DFT results

We ran DD-PBE0 on HSE06 geometries on the (V_{N}–C_{N}) defect complex in beta-Si3N4 (charge state +1, total spin 1/2, N sites with CN = 3 (avg. N–Si 1.74 Å) and CN = 3 (avg. 1.74 Å), point group ≈ C1) (remark: this charge is never the stable one) and found that its combined contribution of all carbon atoms to the net spin magnetisation is 0.78 electrons, its combined contribution of all nitrogen atoms to the net spin magnetisation is 0.17 electrons and its combined contribution of all silicon atoms to the net spin magnetisation is 0.05 electrons.

We ran r2SCAN on HSE06 geometries on interstitial N in 4H-SiC in P63mc (4H polytype, charge 0, spin 1/2, about Cs symmetry) and found that its combined contribution of all carbon atoms to the net spin magnetisation is 0.82 electrons, its combined contribution of all nitrogen atoms to the net spin magnetisation is 0.07 electrons and its combined contribution of all silicon atoms to the net spin magnetisation is 0.11 electrons.

When the C_{La} defect in hexagonal La2O3 (spin-1 center in the +3 charge state, symmetry close to C1) is calculated with r2SCAN on HSE06 geometries (remark: a lower, rearranged state exists; not fully relaxed), the combined contribution of all carbon atoms to the net spin magnetisation is 0.00 electrons, the combined contribution of all lanthanum atoms to the net spin magnetisation is -0.01 electrons and the combined contribution of all oxygen atoms to the net spin magnetisation is 2.01 electrons.

When C on O's site next to Si on Hf's site in monoclinic HfO2 in P21/c (charge +3, spin 1/2, on the O site with 3 Hf at a mean 2.08 Å, about C1 symmetry) is calculated with DD-PBE0 on HSE06 geometries, the combined contribution of all carbon atoms to the net spin magnetisation is 0.56 electrons, the combined contribution of all hafnium atoms to the net spin magnetisation is 0.11 electrons, the combined contribution of all oxygen atoms to the net spin magnetisation is 0.30 electrons and the combined contribution of all silicon atoms to the net spin magnetisation is 0.03 electrons.

When the C_{O} defect in monoclinic ZrO2 in P21/c (defect charge +3, S = 1/2, O position (3 × Zr, d_avg = 2.09 Å), ~C1 point symmetry) is calculated with HSE06, the combined contribution of all carbon atoms to the net spin magnetisation is 0.52 electrons, the combined contribution of all oxygen atoms to the net spin magnetisation is 0.29 electrons and the combined contribution of all zirconium atoms to the net spin magnetisation is 0.20 electrons.

We ran r2SCAN on HSE06 geometries on Sb on Si's site next to interstitial C in diamond cubic Si in Fd-3m (charge +2, spin 1/2, about Cs symmetry) and found that its combined contribution of all carbon atoms to the net spin magnetisation is 0.47 electrons, its combined contribution of all antimony atoms to the net spin magnetisation is 0.00 electrons and its combined contribution of all silicon atoms to the net spin magnetisation is 0.53 electrons.

When the (C_{O}–C_{O}) defect complex in quartz (SiO2) in P3221 (q = +1, S = 1/2, approximately C1 symmetry) is calculated with r2SCAN on HSE06 geometries (remark: this charge is never the stable one), the combined contribution of all carbon atoms to the net spin magnetisation is 0.55 electrons, the combined contribution of all oxygen atoms to the net spin magnetisation is 0.16 electrons and the combined contribution of all silicon atoms to the net spin magnetisation is 0.29 electrons.

We ran DD-PBE0 on HSE06 geometries on the C_{O} defect in MgO (q = +3, S = 1/2, approximate Cs symmetry) (remark: this charge is never the stable one) and found that its combined contribution of all carbon atoms to the net spin magnetisation is 0.63 electrons, its combined contribution of all magnesium atoms to the net spin magnetisation is 0.10 electrons and its combined contribution of all oxygen atoms to the net spin magnetisation is 0.27 electrons.

When the (V_{C}–O_{C}) defect complex in diamond (C) (q = -2, S = 1, approx. Cs point group) is calculated with DD-PBE0 on HSE06 geometries, the combined contribution of all carbon atoms to the net spin magnetisation is 1.98 electrons and the combined contribution of all oxygen atoms to the net spin magnetisation is 0.02 electrons.

When the (V_{O}–C_{O}) defect complex in c-In2O3 (q = +1, S = 1/2, approximately C1 symmetry) is calculated with HSE06 (remark: this charge is never the stable one), the combined contribution of all carbon atoms to the net spin magnetisation is 0.74 electrons, the combined contribution of all indium atoms to the net spin magnetisation is 0.05 electrons and the combined contribution of all oxygen atoms to the net spin magnetisation is 0.21 electrons.

When the (H_{i}–C_{Si}) defect complex in zincblende Si0.5Ge0.5 in F-43m (ordered alloy, q = 0, S = 1/2, approximately C_3v symmetry) is calculated with HSE06, the combined contribution of all carbon atoms to the net spin magnetisation is 0.06 electrons, the combined contribution of all germanium atoms to the net spin magnetisation is 0.62 electrons, the combined contribution of all hydrogen atoms to the net spin magnetisation is 0.13 electrons and the combined contribution of all silicon atoms to the net spin magnetisation is 0.19 electrons.

We ran PBEsol on HSE06 geometries on the (C_{N}–C_{N}) defect complex in sinoite (Si2N2O) (q = +1, S = 1/2, approximately C1 symmetry) (remark: this charge is never the stable one) and found that its combined contribution of all carbon atoms to the net spin magnetisation is 0.68 electrons, its combined contribution of all nitrogen atoms to the net spin magnetisation is 0.16 electrons, its combined contribution of all oxygen atoms to the net spin magnetisation is 0.11 electrons and its combined contribution of all silicon atoms to the net spin magnetisation is 0.05 electrons.